| Crystal | Symmetry | Method | Result |
|---|---|---|---|
| MnCeNa2Cl8 | P2/m, No. 10 | r²SCAN+U+rVV10 shifted to the HSE06 gap | n (E ∥ b, λ = 589 nm) 1.59; refractive index at 589 nm for light polarized at 39° to a 1.87; refractive index at 43° from [001] at a wavelength of 589 nm 1.92 |
| TaAsO4 | C2/m | r²SCAN+rVV10 | per-atom electron population of the occupied Ta(5d) states 2.3; occupied Ta 5d band center relative to the valence band maximum -4.14 eV; per-atom electron population of the occupied As(4s) states 1.4; occupied As 4s band center relative to the valence band maximum -6.51 eV; per-atom electron population of the occupied As(4p) states 1.7; occupied As 4p band center relative to the valence band maximum -3.57 eV |
| V2SnTl3F9 | P-3m1, No. 164 | r²SCAN+U | electron effective mass m* 0.96 m_0 |
| FeLaAs2 | Pmma, No. 51 | DFT-r2SCAN | largest sphere-integrated spin magnetisation 2.96 μB |
| C10H16ClN | P2_1, No. 4 | r²SCAN + SOC | VB spin splitting 0.00 meV; energy separation of the spin-split conduction bands 0.00 meV |
| AcTlO3 | P2_1/m, No. 11 | DFT-r2SCAN | bulk modulus 88 GPa |
| Nb2RuPd | P4/mmm | DFT-r2SCAN | real part of the dielectric function at 633 nm -3.2; imaginary relative permittivity (2nk) at 633 nm 35 |
| BaLuAgSe2S | Cmcm | r²SCAN+rVV10 | V/N 24.9 Å³/atom |